Computed values

* uncovered (111) face of CoSi$_2$ with a terminal silicon–cobalt–silicon trilayer, surface Co atom (bonded to 7 Si, and to 2 C of the adsorbate; 0.4 Å below the adsorbate-free surface's top heavy atom) beside intact adsorbed CpH, coverage 0.91 per nm²: PBEsol ΔSCF on r2SCAN+rVV10 geometries (remark: its lab check passed, but had no case like this; its calibration, in a metal, may not carry over) Co 2p3/2 XPS peak position on a Fermi-referenced binding-energy scale calibrated with one measured line 778.51 eV
* bare Co(0001), surface Co atom (bonded to 9 Co, and to 2 C of the adsorbate; 0.1 Å above the adsorbate-free surface's top heavy atom) beside intact adsorbed aniline, coverage 1.19 per nm²: r2SCAN ΔSCF on r2SCAN+rVV10 geometries (remark: its lab check passed, but had no case like this; its calibration, in a metal, may not carry over; about the mean of a spin-split line) Co 2p3/2 XPS peak position on a Fermi-referenced binding-energy scale calibrated with one measured line 778.34 eV